Computed values

Compound  Space group  Functional  Result
MgInAlO₄  P4₁22, no. 91  r2SCAN  root mean square atomic displacement (Mg, ∥ c, 298 K) 0.071 Å; root-mean-square displacement of magnesium perpendicular to the c axis at 298 K 0.069 Å; root mean square atomic displacement (In, ∥ c, 298 K) 0.065 Å; root-mean-square displacement of indium perpendicular to the c axis at 298 K 0.062 Å; root mean square atomic displacement (Al, ∥ c, 298 K) 0.062 Å; root-mean-square displacement of aluminum perpendicular to the c axis at 298 K 0.062 Å
LaGaTe₂  P2₁/m, no. 11  r2SCAN+rVV10  frequency of the highest phonon mode 197 cm-1; maximum ωLO(Γ) 194 cm-1; average phonon frequency 100 cm-1; Debye temperature from the mean phonon frequency 191 K; widest gap in the phonon density of states 23 cm-1; ZPVE 18.5 meV/atom